Computed values

the reaction MoCl5(g) → Mo(s) + 5/2 Cl2(g) was studied in rev-vdW-DF2 (remark: this method missed its lab check, putting depositions too far uphill), where its electronic reaction energy ΔE_r equals 4.97 eV, its ΔG_rxn (200 °C, each gas at 1 bar) equals 4.08 eV, its ΔG_rxn (300 °C, each gas at 1 bar) equals 3.91 eV and its ΔG_rxn (400 °C, each gas at 1 bar) equals 3.74 eV.
the reaction 20 CoSi2(s) + Co(iPr-dad)2(g) → Si3N4(s) + 21 CoSi(s) + 16 SiC(s) + 16 H2(g) (iPr-dad: 1,4-diisopropyl-1,4-diazabutadiene) was studied in r2SCAN+rVV10//rev-vdW-DF2 (remark: this method missed its lab check, putting depositions too far uphill), where its electronic reaction energy ΔE_r equals -10.96 eV, its ΔG_rxn (200 °C, each gas at 1 bar) equals -21.47 eV, its ΔG_rxn (300 °C, each gas at 1 bar) equals -22.94 eV and its ΔG_rxn (400 °C, each gas at 1 bar) equals -24.41 eV.
the reaction WOCl4(g) + 5/2 Si2H6(g) → WSi2(s) + 2 SiCl2(g) + SiO(g) + 15/2 H2(g) was studied in RPBE//rev-vdW-DF2 (remark: this method missed its lab check, putting depositions too far uphill), where its electronic reaction energy ΔE_r equals 1.19 eV, its ΔG_rxn (200 °C, each gas at 1 bar) equals -3.11 eV, its ΔG_rxn (300 °C, each gas at 1 bar) equals -3.91 eV and its ΔG_rxn (400 °C, each gas at 1 bar) equals -4.72 eV.
the reaction 9/4 RhSi(s) + SiH3Cl(g) → 3/4 Rh3Si4(s) + 1/4 SiCl4(g) + 3/2 H2(g) was studied in optB88-vdW//rev-vdW-DF2 (remark: not checked against measurements), where its electronic reaction energy ΔE_r equals -0.14 eV, its ΔG_rxn (200 °C, each gas at 1 bar) equals -0.47 eV, its ΔG_rxn (300 °C, each gas at 1 bar) equals -0.52 eV and its ΔG_rxn (400 °C, each gas at 1 bar) equals -0.59 eV.
the reaction RuH2(PF3)4(g) + SiH3CH3(g) → RuSi(s) + 4 PF3(g) + 2 H2(g) + CH4(g) was studied in RPBE//rev-vdW-DF2 (remark: this method missed its lab check, putting depositions too far uphill), where its electronic reaction energy ΔE_r equals 0.13 eV, its ΔG_rxn (200 °C, each gas at 1 bar) equals -3.47 eV, its ΔG_rxn (300 °C, each gas at 1 bar) equals -4.15 eV and its ΔG_rxn (400 °C, each gas at 1 bar) equals -4.83 eV.
the reaction MoI4(g) + 6 SiH2I2(g) → MoSi2(s) + 4 SiI4(g) + 6 H2(g) was studied in rev-vdW-DF2 (remark: this method missed its lab check, putting depositions too far uphill), where its electronic reaction energy ΔE_r equals -3.52 eV, its ΔG_rxn (200 °C, each gas at 1 bar) equals -4.39 eV, its ΔG_rxn (300 °C, each gas at 1 bar) equals -4.54 eV and its ΔG_rxn (400 °C, each gas at 1 bar) equals -4.70 eV.
the reaction Ru(dmbd)(CO)3(g) + 2 CH3CH(CH3)OH(g) → Ru(s) + 2 CH3C(CH3)O(g) + 2 CH3CCH(g) + 3 HCHO(g) (dmbd: 2,3-dimethylbutadiene) was studied in rev-vdW-DF2 (remark: this method missed its lab check, putting depositions too far uphill), where its electronic reaction energy ΔE_r equals 6.95 eV, its ΔG_rxn (200 °C, each gas at 1 bar) equals 3.19 eV, its ΔG_rxn (300 °C, each gas at 1 bar) equals 2.52 eV and its ΔG_rxn (400 °C, each gas at 1 bar) equals 1.85 eV.
Within RPBE//rev-vdW-DF2, the reaction Ni(EtCp)2(g) + 2 SiH4(g) → NiSi2(s) + 2 cyclo[C(CCH2)CHCHCHCH](g) + 7 H2(g) (remark: this method missed its lab check, putting depositions too far uphill) is found to have an electronic reaction energy ΔE_r of 3.71 eV, a ΔG_rxn (200 °C, each gas at 1 bar) of -0.75 eV, a ΔG_rxn (300 °C, each gas at 1 bar) of -1.50 eV and a ΔG_rxn (400 °C, each gas at 1 bar) of -2.26 eV.
the net ALD reaction TaCl5(g) + 9/2 SiH3CH3(g) → TaSi2(s) + 9/2 CH3(g) + 27/4 H2(g) + 5/2 SiCl2(g) was studied in RPBE//rev-vdW-DF2 (remark: this method missed its lab check, putting depositions too far uphill), where its electronic reaction energy ΔE_r equals 11.40 eV, its ΔG_rxn (200 °C, each gas at 1 bar) equals 5.45 eV, its ΔG_rxn (300 °C, each gas at 1 bar) equals 4.39 eV and its ΔG_rxn (400 °C, each gas at 1 bar) equals 3.31 eV.
the reaction AlH3(N(CH3)3)(g) + IrF6(g) → Ir(s) + AlF3(g) + N(CH3)3(g) + 3 HF(g) was studied in RPBE//rev-vdW-DF2 (remark: this method missed its lab check, putting depositions too far uphill), where its electronic reaction energy ΔE_r equals -9.68 eV, its ΔG_rxn (200 °C, each gas at 1 bar) equals -11.63 eV, its ΔG_rxn (300 °C, each gas at 1 bar) equals -12.06 eV and its ΔG_rxn (400 °C, each gas at 1 bar) equals -12.48 eV.
Within r2SCAN+rVV10//rev-vdW-DF2, RhH(PF3)4(g) + 2 O2(g) → Rh(s) + 4 POF3(g) + (1/2) H2(g) (remark: this method missed its lab check, putting depositions too far uphill) is found to have an electronic reaction energy ΔE_r of -9.73 eV, a ΔG_rxn (200 °C, each gas at 1 bar) of -10.49 eV, a ΔG_rxn (300 °C, each gas at 1 bar) of -10.64 eV and a ΔG_rxn (400 °C, each gas at 1 bar) of -10.78 eV.
the reaction Ta(CH3O)5(g) + 4 [Al(N(CH3)2)3]2(g) → Al3Ta(s) + 5 Al(N(CH3)2)2(CH3O)(g) + 14 CH3NCH2(g) + 7 H2(g) was studied in r2SCAN+rVV10//rev-vdW-DF2 (remark: this method missed its lab check, putting depositions too far uphill), where its electronic reaction energy ΔE_r equals 29.44 eV, its ΔG_rxn (200 °C, each gas at 1 bar) equals 10.21 eV, its ΔG_rxn (300 °C, each gas at 1 bar) equals 6.78 eV and its ΔG_rxn (400 °C, each gas at 1 bar) equals 3.34 eV.
Within RPBE//rev-vdW-DF2, the reaction Ir(EtCp)(cod)(g) + AlCl3(g) + 6 H2(g) → IrAl(s) + 15/2 C2H4(g) + 3 HCl(g) (cod: 1,5-cyclooctadiene) (remark: this method missed its lab check, putting depositions too far uphill) is found to have an electronic reaction energy ΔE_r of 1.56 eV, a ΔG_rxn (200 °C, each gas at 1 bar) of -1.07 eV, a ΔG_rxn (300 °C, each gas at 1 bar) of -1.69 eV and a ΔG_rxn (400 °C, each gas at 1 bar) of -2.29 eV.
Within RPBE//rev-vdW-DF2, the reaction Co(tmeda)Cl2(g) + 4 SiH3Cl(g) → CoSi2(s) + tmeda(g) + 2 SiHCl3(g) + 5 H2(g) (tmeda: tetramethylethylenediamine) (remark: this method missed its lab check, putting depositions too far uphill) is found to have an electronic reaction energy ΔE_r of -2.31 eV, a ΔG_rxn (200 °C, each gas at 1 bar) of -3.86 eV, a ΔG_rxn (300 °C, each gas at 1 bar) of -4.13 eV and a ΔG_rxn (400 °C, each gas at 1 bar) of -4.41 eV.
Within optB88-vdW//rev-vdW-DF2, the reaction Mo(s) + MoO2I2(g) → MoI2(s) + MoO2(s) (remark: this method missed its lab check, putting depositions too far uphill) is found to have an electronic reaction energy ΔE_r of -2.95 eV, a ΔG_rxn (200 °C, each gas at 1 bar) of -1.74 eV, a ΔG_rxn (300 °C, each gas at 1 bar) of -1.50 eV and a ΔG_rxn (400 °C, each gas at 1 bar) of -1.27 eV.
Within rev-vdW-DF2, the reaction Co(EtCp)2(g) + AlI3(g) + 5 H2(g) → CoAl(s) + 7 C2H4(g) + 3/2 I2(g) (remark: this method missed its lab check, putting depositions too far uphill) is found to have an electronic reaction energy ΔE_r of 3.48 eV, a ΔG_rxn (200 °C, each gas at 1 bar) of 2.16 eV, a ΔG_rxn (300 °C, each gas at 1 bar) of 1.79 eV and a ΔG_rxn (400 °C, each gas at 1 bar) of 1.44 eV.
the reaction 3 Rh(acac)3(g) + 8 SiH3Cl(g) → Rh3Si4(s) + 9 CH3CCH(g) + 4 SiCl2(g) + 63/8 CH2CO(g) + 9/4 CO2(g) + 12 H2(g) + 45/8 H2O(g) (acac: acetylacetonate) was studied in optB88-vdW//rev-vdW-DF2 (remark: this method missed its lab check, putting depositions too far uphill), where its electronic reaction energy ΔE_r equals 28.77 eV, its ΔG_rxn (200 °C, each gas at 1 bar) equals 4.04 eV, its ΔG_rxn (300 °C, each gas at 1 bar) equals -0.55 eV and its ΔG_rxn (400 °C, each gas at 1 bar) equals -5.12 eV.
the reaction Co(acac)3(g) + SiCl4(g) + 7/2 H2(g) → CoSi(s) + 6 C2H4(g) + 3 CO2(g) + 4 HCl(g) (acac: acetylacetonate) was studied in RPBE//rev-vdW-DF2 (remark: this method missed its lab check, putting depositions too far uphill), where its electronic reaction energy ΔE_r equals 3.11 eV, its ΔG_rxn (200 °C, each gas at 1 bar) equals -3.07 eV, its ΔG_rxn (300 °C, each gas at 1 bar) equals -4.29 eV and its ΔG_rxn (400 °C, each gas at 1 bar) equals -5.49 eV.
Within rev-vdW-DF2, the reaction Pt(CH2CHCH2)2(g) + H2(g) → Pt(s) + 2 CH3CHCH2(g) (remark: this method missed its lab check, putting depositions too far uphill) is found to have an electronic reaction energy ΔE_r of -1.93 eV, a ΔG_rxn (200 °C, each gas at 1 bar) of -2.06 eV, a ΔG_rxn (300 °C, each gas at 1 bar) of -2.12 eV and a ΔG_rxn (400 °C, each gas at 1 bar) of -2.18 eV.
Within optB88-vdW//rev-vdW-DF2, the reaction Ti(N(CH3)2)3Cp(g) + 4 Al(CH3)3(g) + 9/2 H2(g) → Al3Ti(s) + AlCp(g) + 3 CH3NCH2(g) + 12 CH4(g) (remark: this method missed its lab check, putting depositions too far uphill) is found to have an electronic reaction energy ΔE_r of -2.21 eV, a ΔG_rxn (200 °C, each gas at 1 bar) of -4.95 eV, a ΔG_rxn (300 °C, each gas at 1 bar) of -5.62 eV and a ΔG_rxn (400 °C, each gas at 1 bar) of -6.24 eV.
Within rev-vdW-DF2, the reaction 2 Ru(C6H6)(chd)(g) + 6 SiH3Cl(g) → Ru2Si3(s) + 2 C6H6(g) + 3 SiCl2(g) + 6 C2H2(g) + 11 H2(g) (chd: 1,3-cyclohexadiene) (remark: this method missed its lab check, putting depositions too far uphill) is found to have an electronic reaction energy ΔE_r of 12.56 eV, a ΔG_rxn (200 °C, each gas at 1 bar) of 1.83 eV, a ΔG_rxn (300 °C, each gas at 1 bar) of -0.11 eV and a ΔG_rxn (400 °C, each gas at 1 bar) of -2.07 eV.
Within optB88-vdW//rev-vdW-DF2, the reaction 2 Ni(tmeda)Cl2(g) + 8 SiHCl3(g) → Ni2Si(s) + 2 tmeda(g) + 7 SiCl4(g) + 4 H2(g) (tmeda: tetramethylethylenediamine) (remark: this method missed its lab check, putting depositions too far uphill) is found to have an electronic reaction energy ΔE_r of -2.75 eV, a ΔG_rxn (200 °C, each gas at 1 bar) of -4.53 eV, a ΔG_rxn (300 °C, each gas at 1 bar) of -4.83 eV and a ΔG_rxn (400 °C, each gas at 1 bar) of -5.13 eV.
Within optB88-vdW//rev-vdW-DF2, the reaction 1/2 [RhCl(CO)2]2(g) + 2 SiH2I2(g) → RhSi(s) + SiI4(g) + 2 CO(g) + 3/2 H2(g) + HCl(g) (remark: this method missed its lab check, putting depositions too far uphill) is found to have an electronic reaction energy ΔE_r of 0.00 eV, a ΔG_rxn (200 °C, each gas at 1 bar) of -1.82 eV, a ΔG_rxn (300 °C, each gas at 1 bar) of -2.16 eV and a ΔG_rxn (400 °C, each gas at 1 bar) of -2.50 eV.
the reaction TiBr4(g) + 3/2 NH3(g) → TiN(s) + 1/4 NHNH(g) + 4 HBr(g) was studied in rev-vdW-DF2 (remark: this method missed its lab check, putting depositions too far uphill), where its electronic reaction energy ΔE_r equals 2.72 eV, its ΔG_rxn (200 °C, each gas at 1 bar) equals 1.32 eV, its ΔG_rxn (300 °C, each gas at 1 bar) equals 1.12 eV and its ΔG_rxn (400 °C, each gas at 1 bar) equals 0.92 eV.
TaBr5 (g) + 5 Al(CH3)3 (g) = Ta (s) + 5 Al(CH3)2Br (g) + 5 CH3 (g) was studied in r2SCAN+rVV10//rev-vdW-DF2 (remark: this method missed its lab check, putting depositions too far uphill), where its electronic reaction energy ΔE_r equals 6.09 eV, its ΔG_rxn (200 °C, each gas at 1 bar) equals 2.84 eV, its ΔG_rxn (300 °C, each gas at 1 bar) equals 2.25 eV and its ΔG_rxn (400 °C, each gas at 1 bar) equals 1.67 eV.
Within RPBE//rev-vdW-DF2, the reaction 3 Ir(C2H4)2Cp(g) + 5 SiH4(g) → Ir3Si5(s) + 3 CpH(g) + 6 C2H4(g) + 17/2 H2(g) (remark: this method missed its lab check, putting depositions too far uphill) is found to have an electronic reaction energy ΔE_r of -5.83 eV, a ΔG_rxn (200 °C, each gas at 1 bar) of -12.10 eV, a ΔG_rxn (300 °C, each gas at 1 bar) of -13.32 eV and a ΔG_rxn (400 °C, each gas at 1 bar) of -14.55 eV.